Computed values

At the SevenNet-l3i5 (machine-learned potential) level, Rb3Br2Cl in Cmcm shows a lowest optical phonon frequency at Γ (imaginary shown as negative) of 42.13 cm^-1. According to PBEsol, NiPtAgW in I-4m2 has a lowest optical phonon frequency at Γ (imaginary shown as negative) of 107.1 cm^-1, a basal-plane ρ_e-ph at 300 K of 28.55 μΩ cm, a phonon contribution to the c-axis resistivity at 300 K of 92.25 μΩ cm, a λ_e-ph of 0.433 and an electron mean free path (EMFP) at 300 K of 3.462 nm. At the r²SCAN level, wurtzite BeO in P63mc (+2.25% shear strain between [1-100] and [11-20]) shows a lowest optical phonon frequency at Γ (imaginary shown as negative) of 337.1 cm^-1, an average electronic part of the relative permittivity of 2.948 and a mean long-wavelength refractive index of 1.717. In experiments on unstrained BeO (hexagonal, P63mc), the refractive index is 1.719 (293 K). In experiments on unstrained BeO (wurtzite, P63mc), the electronic permittivity is 2.95. At the rVV10 level, VSeCl in C2/m (on the lattice of VSCl) shows a lowest optical phonon frequency at Γ (imaginary shown as negative) of 94.55 cm^-1. According to SevenNet-l3i5 (machine-learned potential), Ir2Co4AlGa5 in I4/mmm has a lowest optical phonon frequency at Γ (imaginary shown as negative) of 76.86 cm^-1. At the PET-OMAD-S (machine-learned potential) level, Sc2PBi in P63/mmc (+1.5% biaxial strain in the (11-20) plane, other dimensions held) shows a lowest optical phonon frequency at Γ (imaginary shown as negative) of 48.85 cm^-1. According to PBEsol, Mo5Ta in P2/m (-2% uniaxial strain along [100]) (remark: doubtful: it relaxed to a cell whose proportions differ from the given one's by over 8%) has a lowest optical phonon frequency at Γ (imaginary shown as negative) of 157.6 cm^-1. At the r2SCAN+rVV10 level, PbP in C2/m shows a lowest optical phonon frequency at Γ (imaginary shown as negative) of -51.03 cm^-1. According to r2SCAN+rVV10, ZrSn2S3Te3 in P3m1 has a lowest optical phonon frequency at Γ (imaginary shown as negative) of 16.53 cm^-1. At the PET-MAD-S 1.6 (machine-learned potential) level, RbIF in I4/mmm (on the lattice of CsIF) shows a lowest optical phonon frequency at Γ (imaginary shown as negative) of 24.88 cm^-1. At the PBEsol level, AlIrTaLi in F-43m (+3% biaxial strain in the (001) plane) shows a lowest optical phonon frequency at Γ (imaginary shown as negative) of 155.7 cm^-1. According to PBEsol, InZnTiHf in P4mm (+1.2% biaxial strain in the (001) plane) (remark: doubtful: differences from other cells or methods may come from unequal k-meshes, smearings or other settings) has a lowest optical phonon frequency at Γ (imaginary shown as negative) of 93.88 cm^-1. At the HSE06 level, SrS3 in Aea2 shows a lowest optical phonon frequency at Γ (imaginary shown as negative) of 13.26 cm^-1. At the HSE06 level, Sn2BeMgP2As2 in P1 shows a lowest optical phonon frequency at Γ (imaginary shown as negative) of 83.79 cm^-1. At the PBEsol level, ZnCu2Mg3Si2 in P3m1 shows a lowest optical phonon frequency at Γ (imaginary shown as negative) of 79.41 cm^-1. According to MACE-MPA-0 (machine-learned potential), Na3PS4 in Pmn21 has a lowest optical phonon frequency at Γ (imaginary shown as negative) of 38.57 cm^-1. At the PET-OMat-S (machine-learned potential) level, Ga2Al2BP5 in R3m shows a lowest optical phonon frequency at Γ (imaginary shown as negative) of 58.74 cm^-1, an orientation-averaged phonon thermal conductivity at 300 K of 15.31 W m⁻¹ K⁻¹, a κ_lat ⊥ c at 300 K of 16.25 W m⁻¹ K⁻¹ and a direction-averaged lattice contribution to the thermal conductivity at 300 K with every element isotopically pure of 15.48 W m⁻¹ K⁻¹. At the PET-OMat-S (machine-learned potential) level, MoWHfTa in P4mm shows a lowest optical phonon frequency at Γ (imaginary shown as negative) of 93.50 cm^-1. At the HSE06 level, ordered Sc2In0.5Al0.5 in P-6m2 (+3% shear strain between [0001] and [1-100]) shows a lowest optical phonon frequency at Γ (imaginary shown as negative) of 82.24 cm^-1. According to HSE06, Ga4AlP2As3 in R3m (+3% biaxial strain in the (0001) plane) has a lowest optical phonon frequency at Γ (imaginary shown as negative) of 49.41 cm^-1. At the HSE06 level, Ir6WNb in P-6m2 shows a lowest optical phonon frequency at Γ (imaginary shown as negative) of 109.1 cm^-1. At the PET-OMat-S (machine-learned potential) level, HfZrN2 in P63/mmc shows a lowest optical phonon frequency at Γ (imaginary shown as negative) of 80.71 cm^-1. At the PET-OMat-S (machine-learned potential) level, PtRu in R-3m shows a lowest optical phonon frequency at Γ (imaginary shown as negative) of 61.84 cm^-1. According to PBEsol, Al2Ga3As4Sb in Imm2 has a lowest optical phonon frequency at Γ (imaginary shown as negative) of 51.24 cm^-1. At the HSE06 level, ordered Sr0.8Ca0.2S in I4/mmm shows a lowest optical phonon frequency at Γ (imaginary shown as negative) of 55.54 cm^-1. At the r²SCAN level, ZnAu in P-6m2 (on the lattice of AuAl) shows a lowest optical phonon frequency at Γ (imaginary shown as negative) of 132.9 cm^-1. At the PBEsol level, ordered Cd0.75Zn0.25Se in Amm2 (+2.4% shear strain between [010] and [100]) shows a lowest optical phonon frequency at Γ (imaginary shown as negative) of 32.68 cm^-1. According to MACE-MPA-0 (machine-learned potential), CuHfSc2 in P4/mmm has a lowest optical phonon frequency at Γ (imaginary shown as negative) of 96.39 cm^-1. At the LDA level, SbRh3 in Pm-3m shows a lowest optical phonon frequency at Γ (imaginary shown as negative) of 124.7 cm^-1. At the r²SCAN level, Li2BeSnTe4 in I-4 shows a lowest optical phonon frequency at Γ (imaginary shown as negative) of 51.60 cm^-1, an average electronic part of the relative permittivity of 6.929 and a mean long-wavelength refractive index of 2.632. According to r²SCAN, Ga2InAlS4Se2 in P1 (+2.4% uniaxial strain along [010]) has a lowest optical phonon frequency at Γ (imaginary shown as negative) of 46.71 cm^-1. According to r²SCAN, PdMoNb in P4/nmm (-1% biaxial strain in the (001) plane) has a lowest optical phonon frequency at Γ (imaginary shown as negative) of 105.6 cm^-1.